Computed values

crystal	space group	case	functional	remark	result
(110)-oriented RuIr surface	P4/mmm, No. 123	9.6-Å-thick slab	GGA-PBEsol	-	N(E) within ~0.2 eV of E_F 1.327 states/eV per atom
SrCuSb	P63/mmc	-	GGA-PBE	doubtful	N(E) within ~0.2 eV of E_F 0.087 states/eV per atom
YIrCoSi₂	I-4m2, No. 119	-	GGA-PBE	-	N(E) within ~0.2 eV of E_F 0.437 states/eV per atom
(110)-oriented FeAl surface	Pm-3m, No. 221	16.3-Å-thick slab	GGA-PBE	-	N(E) within ~0.2 eV of E_F 1.036 states/eV per atom; DOS spin polarization near E_F -58.13 %; maximum site-projected spin moment 1.988 μB
PtNiGe₂	Pmc2₁, No. 26	-	GGA-PBE	-	N(E) within ~0.2 eV of E_F 0.262 states/eV per atom
Ir₃Rh	I4/mmm, No. 139	-	GGA-PBEsol	-	N(E) within ~0.2 eV of E_F 0.995 states/eV per atom; mean carrier speed at the Fermi energy 5.637 10⁵ m/s
PdAs2	-	(001) film, about 9 Å thick	GGA-PBEsol	-	N(E) within ~0.2 eV of E_F 0.452 states/eV per atom
SrSi2	-	(11-20) film, about 10 Å thick, with La for the outermost Sr	GGA-PBEsol	-	N(E) within ~0.2 eV of E_F 0.415 states/eV per atom
(11-20)-oriented ZrNbCN surface	R3m, No. 160	9.6-Å-thick slab	GGA-PBE	-	N(E) within ~0.2 eV of E_F 0.310 states/eV per atom
(11-20)-oriented BiRuO₃ surface	R3c, No. 161	11.6-Å-thick slab	RPBE	-	N(E) within ~0.2 eV of E_F 0.632 states/eV per atom
CoSO	P3m1, No. 156	2D slab, 1L	PBE+D3(BJ)	-	N(E) within ~0.2 eV of E_F 0.741 states/eV per atom; DOS spin polarization near E_F -64.87 %; maximum site-projected spin moment 0.620 μB
(100)-oriented Li₂AuNiO₄ surface	I-4m2, No. 119	8.6-Å-thick slab	GGA-PBE	doubtful	N(E) within ~0.2 eV of E_F 0.366 states/eV per atom
(001)-oriented Ni₃Sn₂Bi₂ surface	C2/m, No. 12	15.6-Å-thick slab	GGA-PBEsol	-	N(E) within ~0.2 eV of E_F 0.518 states/eV per atom
(100)-oriented MgPb surface	Pmma, No. 51	16.0-Å-thick slab	GGA-PBE	doubtful: the cells may differ in a second way, such as a distortion that only some of them made, so their differences needn't come from the stated change	N(E) within ~0.2 eV of E_F 0.401 states/eV per atom
TiNiSi₂	-	thin (100)-oriented layer, ≈8-Å-thick layer with the outermost Ti substituted by Ta, indices in the ordered crystal's lattice basis	r²SCAN	-	N(E) within ~0.2 eV of E_F 0.461 states/eV per atom
(100)-oriented WMoN surface	I-4m2, No. 119	8.5-Å-thick slab	GGA-PBE	-	N(E) within ~0.2 eV of E_F 0.537 states/eV per atom